amorphous SiO₂ surface model (OH coverage = 4.1 nm⁻²), band of the scissor of CH2 bonded to C and N (mixed with the antisymmetric deformation of CH3 bonded to C; one mode per cell) at the reacting site after the step O-H* + SiMe3(NEt2) → O-SiMe2(NEt2)* + CH4, cell area 1.5 nm² by r2SCAN+rVV10 (remark: such values missed their lab check in r2SCAN+rVV10; one small patch, and a learned potential made the glass; the product may have lower forms) => ω_harm 1481 cm⁻¹, ν̃_harm with H replaced by ²H 1070 cm⁻¹
wurtzite AlN [P63mc], Ca on Al's site next to Si on Al's site, charge 0, C1 symmetry, local vibrational mode: the only one, mainly a stretch of N-Si by HSE06 at r2SCAN's lattice (remark: may lie within the host's longitudinal optical band) => harmonic vibrational wavenumber 928 cm⁻¹
α-Al₂O₃(0001) surface without adsorbates, band of the symmetric Mo-F stretch of F bonded to Mo (mixed with the Al-O stretch of O bonded to three Al and Mo; one mode per cell) at the reacting site after the step MoF6 → MoF5* + F*, cell area 1.4 nm² by HSE06-D3(BJ) (remark: such values missed their lab check in r2SCAN+rVV10; the product may have lower forms; less sure, as it couples to atoms that were held) => ω_harm 719 cm⁻¹
silicon (001) (clean, 2x1 reconstruction), gain peak (mostly the symmetric B-H stretch of BH2 bonded to C and Si) in the infrared difference spectrum (after less before, reacting groups only, field normal to the surface, 20 cm-1 line width) of the step BH3(g) → BH2* + H* (at the two atoms of one dimer (bare Si and bare C)), cell area 2.4 nm² by r2SCAN+rVV10 (remark: the product may have lower forms) => ω_harm 2531 cm⁻¹